Simulation summary

formula, space group, system, functional, result
Cr2FeSe4, "C2/m, #12", -, PBEsol+DMFT, largest paramagnetic-state d-shell local moment at long times 3.046 Bohr magnetons; max. instantaneous d moment 3.331 Bohr magnetons
monoclinic CaGe2O5, -, "cobalt at the calcium position, 1 in 4", PBEsol+DMFT, largest paramagnetic-state d-shell local moment at long times 2.963 Bohr magnetons; max. instantaneous d moment 2.971 Bohr magnetons
FNiO2, "C2221, #20", "neutral nickel-site vacancy, 32-atom cell", PBEsol+DMFT, largest paramagnetic-state d-shell local moment at long times 1.560 Bohr magnetons; max. instantaneous d moment 1.752 Bohr magnetons
CN7V2W6, "P3m1, #156", -, PBEsol+DMFT, largest paramagnetic-state d-shell local moment at long times 0.179 Bohr magnetons; max. instantaneous d moment 1.729 Bohr magnetons
MgRuO4, P2/c, -, PBEsol+DMFT, largest paramagnetic-state d-shell local moment at long times 0.667 Bohr magnetons; max. instantaneous d moment 1.817 Bohr magnetons; quasiparticle mass enhancement 1.523
YMnFeSi2, I-4m2, "(100) surface, 7.7 Å film", PBEsol+DMFT, largest paramagnetic-state d-shell local moment at long times 2.998 Bohr magnetons; max. instantaneous d moment 3.246 Bohr magnetons
beta-Zn2V2O7, C2/m, "Co substituting for V, 25% Co", PBEsol+DMFT, largest paramagnetic-state d-shell local moment at long times 0.081 Bohr magnetons; max. instantaneous d moment 1.396 Bohr magnetons
HfN4NbZr2, "R-3m, #166", -, PBEsol+DMFT, largest paramagnetic-state d-shell local moment at long times 0.104 Bohr magnetons; max. instantaneous d moment 1.605 Bohr magnetons